Calculated properties

- α-quartz O$_{2}$Si (P3$_{2}$21, No. 154), Si-site As adjacent to O-site N (As$_{\mathrm{Si}}$–N$_{\mathrm{O}}$), charge +1, spin 1/2, about C1 symmetry, nucleus: As with 3 O at 1.68 Å and 1 N at 1.76 Å, part of the defect, 1.76 Å from the atom with the most spin: DD-PBE0 on HSE06 geometries (remark: the isotropic part lacks core polarization) isotropic hyperfine coupling to arsenic-75 -136 MHz, ⁷⁵As anisotropic hyperfine constant b (A∥ = a + 2b) -4.54 MHz
- N_O in a-In$_{2}$O$_{3}$, at an O site with original In–O bond lengths of 2.06, 2.13, 2.21 and 2.44 Å: r2SCAN (remark: a learned potential made the glass; not checked against measurements, and a related check on crystals missed; a single hole may be bound too weakly; one site in one model) (0/−) charge transition level below the CBM 0.34 eV, (0/−) charge transition level above the VBM 0.58 eV
- solution-phase reaction HF + Al(OH)$_{2}$(OAlF(OH)(H$_{2}$O))(H$_{2}$O) → AlF$_{2}$(OH)(H$_{2}$O) + Al(OH)$_{3}$(H$_{2}$O) (H2O solvent), non-ionized species at 1 mol·L⁻¹ in pure water, solvent not modeled explicitly: ωB97M-V/C-PCM//B3LYP-D4 (remark: checked against only a few measurements) G(products) − G(reactants) at 25 °C -7.1 kJ/mol
- the gas-phase dissociative ionization e⁻ + Ru(OMe)3 → Ru(OMe)2⁺ + OCH3 + 2 e⁻: ωB97M-V//ωB97X-D3(BJ) (remark: not checked against measurements; a ground state's spin is unsure) 0 K thermochemical limit for the reaction 10.45 eV
- amorphous indium gallium zinc oxide with an atomic ratio of In:Ga:Zn = 3:1:2, O atom (bonded to 2 In and 1 Ga at 1.83 to 2.14 Å), quenched sample no. 5, free of defects: r2SCAN (remark: such values missed their lab check; a learned potential made the glass) nuclear quadrupole coupling constant C_Q of ¹⁷O 4.75 MHz, η$_{Q}$ 0.76
- the aqueous cleavage of the Si-Ge bond of SiH3-GeH3 (a cluster model of SiGe) by F⁻, 3 further explicit waters, etchant at 1 mol/L, associative path: r²SCAN-D4/SMD//B3LYP-D4 (remark: this method missed its lab check) complexation free energy at 25 °C (reactant complex minus separated reactants) 35.0 kJ/mol, ΔG$_{TS1}$ relative to the sum of the isolated reactants (Si–F bond making, T = 25 °C) 52.2 kJ/mol, relative Gibbs energy of intermediate 1 (adduct, 25 °C, separated reactants = 0) 43.2 kJ/mol, relative Gibbs energy ΔG of INT2 (bond cleaved, incoming group bound to the central atom, 25 °C, separated reactants as zero) 64.5 kJ/mol, Gibbs free energy change ΔG from the free reactants to the 3rd intermediate (bond broken, central atom bearing a new group) at 25 °C 60.4 kJ/mol, ΔG(TS4) vs. separated reactants (H transfer, 25 °C) 65.0 kJ/mol
- OH-bearing a-Ta$_{2}$O$_{5}$ + 6.3 HF(ads)/nm² in a rearranged geometry, removal of one surface atom as TaF5(g), lateral cell area of 1.27 nm²: r²SCAN+rVV10 (remark: not checked against measurements; a rebuilt layer, which a real surface needn't reach; an upper bound; one patch of a glass that a learned potential made) energy of removal at the most favourable site found, using surface ligands where any are needed 5.85 eV
- reaction of the F⁻ anion with the silicon nitride model compound SiF$_{3}$-N(SiH$_{3}$)$_{2}$ to break the Si–N bond under aqueous conditions, 1 M etchant, 3 more waters treated explicitly, associative channel: PBE0-D3(BJ)/SMD//B3LYP-D4 (remark: this method missed its lab check; the change with temperature is unreliable; ωB97M-V's Si-N barriers are far below those from measured etch rates) log10 of the Eyring rate constant per bond (s⁻¹) at 80 °C and 1 M etchant 4.3